DFT results

Au4PdBa8 (R-3m, No. 166) by r2SCAN → ε2 at 3 eV excluding the intraband (Drude) term 2.3, ε2 at 5 eV excluding the intraband (Drude) term 3.0
MnYbSb2 (P4/nmm, No. 129) by r2SCAN → ε2 at 0.5 eV excluding the intraband (Drude) term 67, ε2 at 0.75 eV excluding the intraband (Drude) term 54, ε2 at 1 eV excluding the intraband (Drude) term 18, ε2 at 1.25 eV excluding the intraband (Drude) term 14, ε2 at 1.5 eV excluding the intraband (Drude) term 14, ε2 at 2 eV excluding the intraband (Drude) term 12
Ag2RhLa2 (C2/m, No. 12) by r2SCAN → ε2 at 0.5 eV excluding the intraband (Drude) term 69, ε2 at 0.75 eV excluding the intraband (Drude) term 41, ε2 at 1 eV excluding the intraband (Drude) term 26, ε2 at 1.25 eV excluding the intraband (Drude) term 22, ε2 at 1.5 eV excluding the intraband (Drude) term 21, ε2 at 2 eV excluding the intraband (Drude) term 15
PdAu2Al2 (Cmc21) by r2SCAN → ε2 at 3 eV excluding the intraband (Drude) term 11, ε2 at 5 eV excluding the intraband (Drude) term 5.3
RhY2Ge2 (P4/mbm, No. 127) by r2SCAN → ε2 at 3 eV excluding the intraband (Drude) term 12, ε2 at 5 eV excluding the intraband (Drude) term 9.0
Pt2MnMg (P4/mmm, No. 123) by r2SCAN → ε2 at 3 eV excluding the intraband (Drude) term 11, ε2 at 5 eV excluding the intraband (Drude) term 6.8
V6AuGe (Pm-3) by r2SCAN → ε2 at 0.5 eV excluding the intraband (Drude) term 73, ε2 at 0.75 eV excluding the intraband (Drude) term 56, ε2 at 1 eV excluding the intraband (Drude) term 42, ε2 at 1.25 eV excluding the intraband (Drude) term 44, ε2 at 1.5 eV excluding the intraband (Drude) term 42, ε2 at 2 eV excluding the intraband (Drude) term 30
ordered Sr0.25Ca0.75Sn3 (P4/mmm, No. 123) by r2SCAN → ε2 at 3 eV excluding the intraband (Drude) term 6.2, ε2 at 5 eV excluding the intraband (Drude) term 5.0
Zn2PdMg4 (R-3m, No. 166) by r2SCAN → ε2 at 3 eV excluding the intraband (Drude) term 8.0, ε2 at 5 eV excluding the intraband (Drude) term 3.1
Sm5Ge3C (P6_3/mcm, No. 193) by r2SCAN → ε2 at 3 eV excluding the intraband (Drude) term 10, ε2 at 5 eV excluding the intraband (Drude) term 11
GaNi2Sc4Ge4 (C2/m, No. 12) by r2SCAN → ε2 at 3 eV excluding the intraband (Drude) term 15, ε2 at 5 eV excluding the intraband (Drude) term 9.3
AlTi2B6 (P6/mmm, No. 191) by r2SCAN → ε2 at 3 eV excluding the intraband (Drude) term 13, ε2 at 5 eV excluding the intraband (Drude) term 8.6
Y3Ag4Si4 (Immm) by r2SCAN → ε2 at 3 eV excluding the intraband (Drude) term 11, ε2 at 5 eV excluding the intraband (Drude) term 9.3
NiGeP3 (Cc, No. 9) by r2SCAN → ε2 at 0.5 eV excluding the intraband (Drude) term 32, ε2 at 0.75 eV excluding the intraband (Drude) term 31, ε2 at 1 eV excluding the intraband (Drude) term 27, ε2 at 1.25 eV excluding the intraband (Drude) term 17, ε2 at 1.5 eV excluding the intraband (Drude) term 13, ε2 at 2 eV excluding the intraband (Drude) term 16
CaAu3Si2 (C2/m) by r2SCAN → ε2 at 0.5 eV excluding the intraband (Drude) term 81, ε2 at 0.75 eV excluding the intraband (Drude) term 50, ε2 at 1 eV excluding the intraband (Drude) term 30, ε2 at 1.25 eV excluding the intraband (Drude) term 25, ε2 at 1.5 eV excluding the intraband (Drude) term 20, ε2 at 2 eV excluding the intraband (Drude) term 14
SnZrSc2N (P4/mmm, No. 123) by r2SCAN → ε2 at 0.5 eV excluding the intraband (Drude) term 19, ε2 at 0.75 eV excluding the intraband (Drude) term 25, ε2 at 1 eV excluding the intraband (Drude) term 25, ε2 at 1.25 eV excluding the intraband (Drude) term 26, ε2 at 1.5 eV excluding the intraband (Drude) term 23, ε2 at 2 eV excluding the intraband (Drude) term 12